Ag2Cu4BiAsSe8 (Amm2); LDA (remark: doubtful: it includes the strain energy of another functional's geometry); energy of mixing from AgCu2AsSe4 and AgCu2BiSe4 in the I-42m structure 8.808 meV/atom